First-principles data

Task: estimate the PET-OMAD-S (machine-learned potential) result for MgHgSe2 (P1, no. 1).
Answer: volume 27.4 Å³/atom